Task: estimate the HSE06 on r²SCAN+rVV10 geometries result for a free-standing (100) film of 6 cation layers cut from polar orthorhombic (Pca21) HfO2 (polar axis c, with 1 NH3 taken up on each face per 25 Å² cell) (remark: not checked against measurements; the bare film is only metastable; sensitive to the arrangement of H).
Answer: change in ionisation energy from the bare film (from the bulk band edge, mean of both faces) -1.94 eV